1. SiO2 on Si3N4, Si atom (bonded to 3 N at 1.79 to 2.07 Å; 3.5 Å from the defect's centre; 6.2 Å into the amorphous Si3N4 from the other interface) at an N vacancy (charge -3; 4.6 Å into the amorphous Si3N4 from the interface) in a stack: PBEsol ΔSCF on HSE06 geometries (remark: atoms' shifts narrowly missed their lab check; one small model of the interface; atoms move off their sites; the frozen core made Si's shifts 12% too large in test molecules) final-state (screening) part of the Si 2p shift (relative to the same atom without the defect) -0.22 eV